{"formula": "Sr2Pb2Mg2P2BiSb", "sg": "Cm, No. 8", "case": "in the unit cell of Sr2Ca2Mg2P2BiSb", "xc": "r²SCAN", "remark": "doubtful", "conduction-band effective mass [m0]": 0.14}
{"formula": "SnH3Cl", "sg": "Cmc21, No. 36", "case": "at p = 1 GPa", "xc": "r2SCAN+D3(BJ)", "conduction-band effective mass [m0]": 0.45}
{"formula": "sodium chromium hydride (Na3CrH6)", "sg": "C2/m, No. 12", "case": "-0.5% (001) biaxial strain", "xc": "HSE06+BSE", "electron–hole binding energy of the lowest direct excitonic state [eV]": 2.679, "E_opt (first bright exciton) [eV]": 3.832, "strong optical absorption onset E_onset at 10 μm⁻¹ [eV]": 3.712}
{"formula": "intermetallic TiMnPtAl", "sg": "F-43m, No. 216", "xc": "WC", "remark": "doubtful: the gap is so narrow that the bands may be inverted", "mh* (harmonic average over directions) [m0]": 0.299}
{"formula": "AgSnAs", "sg": "C2", "xc": "PET-OMat-S (machine-learned potential)", "remark": "without LO-TO splitting", "top zone-centre optical mode [cm^-1]": 225}
{"formula": "dimagnesium silicate", "sg": "P-3m1, No. 164", "case": "-0.8% (0001) biaxial strain", "xc": "HSE", "theoretical E_gap [eV]": 6.75, "measured": "unstrained Mg2SiO4 (forsterite, Pnma): band gap = 8.8 eV (298 K, approximate value)"}
{"formula": "Sc2S2Se", "sg": "R3m, No. 160", "xc": "rev-vdW-DF2", "cell volume per atom [Å^3/atom]": 21.8}
{"formula": "germanium carbide", "sg": "P63/mmc, No. 194", "case": "-1.2% uniaxial strain parallel to [0001]", "xc": "evGW0@r2SCAN", "theoretical E_gap [eV]": 0.80}
{"formula": "SnZn2SeS2", "sg": "C2/m, No. 12", "xc": "r²SCAN", "average Zn-site bond length (first coordination sphere) [angstrom]": 2.494}
{"formula": "iron antimonide (Fe2Sb3)", "sg": "R-3c, No. 167", "case": "(0001) plane strained biaxially by +1.5%, remaining dimensions unchanged", "xc": "HSE", "theoretical E_gap [eV]": 0.00}
{"formula": "intermetallic MnFe", "sg": "P-6m2, No. 187", "case": "ordered P-6m2 structure with 56% unlike-atom pairs", "xc": "r²SCAN", "density [g/cm3]": 8.983, "mean nearest-neighbor separation [angstrom]": 2.280, "lattice constant a [angstrom]": 3.833, "c-axis lattice parameter [angstrom]": 4.830}
{"formula": "InYPd5AsP", "sg": "P4mm, No. 99", "xc": "rSCAN", "near-Fermi-level density of states (DOS, window half-width ≈ 0.2 eV) [states/eV per atom]": 0.397}
{"formula": "C7H5NO5", "sg": "P-1", "xc": "r2SCAN+D3(BJ)", "theoretical E_gap [eV]": 2.71}
{"formula": "scandium chromium oxide (ScCrO4)", "sg": "I41/amd, No. 141", "case": "initialized in the I41/amd phase", "xc": "GGA-PBEsol", "total magnetic moment per atom [μ_B/atom]": 0.16}
{"formula": "barium silver hafnium sulfide (Ba2Ag2HfS5)", "sg": "C2/m, No. 12", "xc": "r2SCAN+rVV10", "cell volume per atom [Å^3/atom]": 23.5}
{"formula": "CoNi2Ga", "sg": "P4/mmm", "xc": "RPA@PBEsol", "remark": "doubtful: it includes the strain energy of another functional's geometry", "ΔEf [eV/atom]": -0.21}